First-principles data

[r²SCAN+rVV10] hydroxylated monoclinic ZrO2(001) with 7.5 bridging OH/nm², reaction O-H* + Ta(NMe2)5 → O-Ta(NMe2)4* + HNMe2 (first ligand exchange), 1.07 nm² cell: Ta–O distance for the bond formed in the reaction, in the product = 2.11 Å